First-principles data

MgZn2WO6 (space group R3), neutral Zn vacancy (3-fold site), 40-atom cell, from the pure elements / DFT-r2SCAN (remark: doubtful: it includes the strain energy of another functional's geometry) / defect formation enthalpy ΔHf 5.43 eV
NiAs-type IrSn (space group P63/mmc) / DFT-PBEsol / density of electronic states g(E) within roughly 0.4 eV on either side of the Fermi level 0.442 states/eV per atom
ordered Ga0.25Al0.75P0.75As0.25 (space group P3m1, No. 156) / DFT-PBEsol / calculated bandgap 1.39 eV
beta-V2O5 (space group P21/m), Pb substituting for V (4-fold site), 1 in 8 / DFT (LDA) (remark: doubtful: it includes the strain energy of another functional's geometry) / energy of substitution 7.29 eV
PdAg3, (100)-oriented slab, thickness ≈ 12 Å, indexed as {0001} in the underlying hexagonal cell, Li substituted for the outermost Ag / DFT-r2SCAN / density of electronic states g(E) within roughly 0.2 eV on either side of the Fermi level 0.239 states/eV per atom
Sc2MoO6 (space group P4_2/mnm, No. 136), neutral Mo monovacancy, 36-site supercell / DFT-HSE06 / calculated largest spacing between adjacent energy levels near the Fermi level 2.271 eV / calculated energy gap between occupied and unoccupied states 2.271 eV / net magnetic moment of the simulation cell (spin only) 2 μ_B / maximum local spin moment 0.827 μ_B
Ta2WB6 (space group R-3m, No. 166) / DFT (LDA) / ΔEf -0.57 eV atom⁻¹
InGa2TeSe2 (space group Cm, No. 8), 2D sheet, 1-layer-thick film / r2SCAN+D3(BJ) (remark: doubtful) / ionisation energy 5.44 eV